Computed values

## tetragonal TaNiPtCu intermetallic in I-4m2, no. 119
r2SCAN results
interband imaginary permittivity ε″ at 0.5 eV: 52
interband imaginary permittivity ε″ at 0.75 eV: 37
interband imaginary permittivity ε″ at 1 eV: 35
interband imaginary permittivity ε″ at 1.25 eV: 29
interband imaginary permittivity ε″ at 1.5 eV: 24
interband imaginary permittivity ε″ at 2 eV: 27

## Ag3Zn2Ga2 in C2/m
r2SCAN results
bare Drude plasma energy: 7.89 eV
unscreened plasma energy (minimum over polarisation directions): 7.06 eV
lowest plasmon frequency: 10.90 eV
localised surface plasmon Q factor (−ε1/ε2) for 633 nm light: 1.1
solar absorptivity of the opaque material: 20 %
visible light transmittance of a 10 nm film: 18 %

## rhombohedral cesium protactinium arsenide CsPaAs2 in R-3m, no. 166
r2SCAN+rVV10 results
zz component of the Cs electric-field-gradient tensor in its principal axis system: -16.0 ×10²¹ V/m²
asymmetry parameter η of the Cs EFG tensor: 0.00
Cs NQCC (absolute value): 1.33 MHz
highest NQR transition frequency for Cs: 0.284 MHz
zz component of the Pa electric-field-gradient tensor in its principal axis system: 23.3 ×10²¹ V/m²
asymmetry parameter η of the Pa EFG tensor: 0.00

## orthorhombic ZrBeCd intermetallic in Cmcm, no. 63
r2SCAN results
zirconium 4d density of states at the Fermi energy per eV per zirconium atom: 0.72
cadmium 4d density of states at the Fermi energy per eV per cadmium atom: 0.008

## tetragonal Ta5Nb4Mo intermetallic in P4/mmm, no. 123
r2SCAN results
average Ta Bader charge: 0.04 e
average Nb Bader charge: 0.11 e
average Mo Bader charge: -0.60 e

## tetragonal cesium thallium cadmium fluoride Cs2TlCd2F7 in I4/mmm, no. 139
r2SCAN results
average Cs Bader charge: 0.91 e
average Tl Bader charge: 0.89 e
average Cd Bader charge: 1.48 e
average F Bader charge: -0.81 e

## monoclinic Sc7Ru3 intermetallic in C2/m, no. 12
r2SCAN results
plasma frequency: 2.26 eV
square root of the mean-square Fermi velocity: 2.13 ×10⁵ m/s
ρ0λ product: 22.7 ×10⁻¹⁶ Ω m²
plasma frequency along the direction where it is lowest: 1.94 eV
ωp,max: 2.65 eV
ρλ product along the best axis: 17.3 ×10⁻¹⁶ Ω m²

## tetragonal mercury aluminum oxide HgAl2O4 in I-4, no. 82
r2SCAN results
Hg 5d PDOS per atom integrated over occupied states: 9.9
normalized first moment of the occupied Hg 5d projected density of states about the VBM: -4.68 eV
Al 3p PDOS per atom integrated over occupied states: 0.7
normalized first moment of the occupied Al 3p projected density of states about the VBM: -3.24 eV
O 2p PDOS per atom integrated over occupied states: 5.2
normalized first moment of the occupied O 2p projected density of states about the VBM: -2.18 eV

## orthorhombic Ti2Nb3Al3 intermetallic in Pmmm, no. 47
r2SCAN results
plasma frequency: 3.30 eV
square root of the mean-square Fermi velocity: 3.04 ×10⁵ m/s
ρ0λ product: 15.2 ×10⁻¹⁶ Ω m²
plasma frequency along the direction where it is lowest: 3.02 eV
ωp,max: 3.52 eV
ρλ product along the best axis: 13.3 ×10⁻¹⁶ Ω m²

## orthorhombic Sc2Pt3Al5 intermetallic in Cmc21, no. 36
r2SCAN results
average Sc Bader charge: 1.60 e
average Pt Bader charge: -3.77 e
average Al Bader charge: 1.63 e

## Rb4U3Si4O17 in C2/m
r2SCAN+U results
mean atomic volume: 17.4 Å^3/atom

## Ag3ZnAl2 in Pmmn
r2SCAN results
spectral width of the hyperbolic regime: 0.00 eV
average interband contribution to Im(ε) in the 800–2500 nm range: 32

## hexagonal indium hafnium nitride InHf3N2 in P63/mmc, no. 194
r2SCAN results
average interband contribution to Im(ε) in the 800–2500 nm range: 33

## monoclinic NiPd2Cu2 intermetallic in C2/m, no. 12
r2SCAN results
compression modulus: 174 GPa

## trigonal titanium tantalum sulfide Ti2TaS6 in P-31m, no. 162
r2SCAN+rVV10 results
volume-normalised absorption cross-section of a small spherical particle in water over 400–700 nm: 18 μm²/μm³
volume-normalised absorption cross-section of a small spherical particle in water over 700–1350 nm: 5.0 μm²/μm³

## tetragonal Tl2CeO2F2 in I4/mmm, no. 139
r2SCAN with spin–orbit coupling results
spin-splitting energy ΔE (VB): 0.00 meV
valence-band spin-splitting constant: 0.00 eV Å
conduction-band spin splitting: 0.00 meV
spin-splitting parameter α of the conduction band: 0.00 eV Å